DFT results

compound  system  method  remark  log10 of the upper-bound first-order rate constant (s⁻¹) at 300 °C under 100 Pa of N2
gas-phase reaction SiH3OCH(CH3)2 → SiH2OCH(CH3)2 + H  -  a collision-limit estimate on CCSD(T)//PBE0-D3(BJ) with Lindemann falloff  not checked against measurements  -18.4
gas-phase reaction Al(C2H5)2Cl → Al(C2H5)Cl + C2H5  -  a collision-limit estimate on PBE0-D3(BJ) with Lindemann falloff  not checked against measurements  -7.5
gas-phase reaction Al(CH2CHCH2)(N(CH3)2)2 → Al(N(CH3)2)2 + CH2CHCH2  -  a collision-limit estimate on ωB97M-V//PBE0-D3(BJ) with Lindemann falloff  not checked against measurements  -8.0
the gas-phase reaction AlBr3 → AlBr2 + Br  -  a collision-limit estimate on PBE0-D3(BJ) with Lindemann falloff  not checked against measurements  -22.2
the gas-phase reaction Co(tmeda)Cl2 → Co(tmeda)Cl + Cl  tmeda: tetramethylethylenediamine  a collision-limit estimate on ωB97M(2)//PBE0-D3(BJ) with Lindemann falloff  not checked against measurements  -18.5
gas-phase reaction CH3C(CH3)2CH3 → CH3C(CH3)CH3 + CH3  -  a collision-limit estimate on ωB97M(2)//PBE0-D3(BJ) with Lindemann falloff  not checked against measurements  -13.3
the gas-phase reaction SiCl(CH3)3 → SiCl(CH2)(CH3)2 + H  -  a collision-limit estimate on PBE0-D3(BJ) with Lindemann falloff  not checked against measurements  -20.1
gas-phase reaction AlH2(N(CH3)2) → AlH2(CH3NCH2) + H  -  a collision-limit estimate on ωB97M(2)//PBE0-D3(BJ) with Lindemann falloff  not checked against measurements  -17.3